PBE run on LaAgV₂O₆ (P4/mmm, no. 123) (remark: doubtful) finished: spin polarization ratio near the Fermi energy = 59.35 %
PBE run on W₃TeO₁₂ (Pmmm, no. 47) finished: ΔEf = -1.79 eV per atom
PBEsol run on FePt₃Si₄ (R3, no. 146), on the lattice of FeCo3Si4 finished: average nearest-neighbor distance = 2.259 Å, average distance from the Pt site to its 13 nearest neighbors = 2.534 Å
PBE run on Ca₆GaN₅ (P6₃/mcm, no. 193) finished: volume per atom = 17.6 Å³ per atom
MACE-MPA-0 (machine-learned potential) run on LiAuSb (P4/nmm), -3% biaxial strain in the (100) plane finished: E(ε) − E(0) = 9.662 meV atom⁻¹, average in-plane stress (tensile positive) = -2.441 GPa
LDA run on TiNiCu (I4mm, no. 107) finished: DOS near EF (about ±0.2 eV) = 0.481 states/eV per atom, avg. Fermi velocity vF = 3.529 10⁵ m/s
MACE-MPA-0 (machine-learned potential) run on wurtzite CdO (P63mc) finished: VRH shear modulus G = 18.30 GPa, VRH Young's modulus = 51.45 GPa, energy difference ΔE vs. the rock salt (B1) structure = 12.02 meV atom⁻¹, isotropic Poisson ratio (VRH) = 0.406, polycrystalline P-wave velocity = 4.299 km s⁻¹, shear sound speed (polycrystalline) = 1.710 km s⁻¹
GW (G₀W₀@LDA) run on rock-salt SrO (Fm-3m), at 20 GPa finished: calculated lowest direct bandgap = 5.236 eV [measured: SrO (NaCl type, Fm-3m) at ambient pressure: smallest direct gap = 5.79 eV (single crystal, 2 K, direct gap at X point)]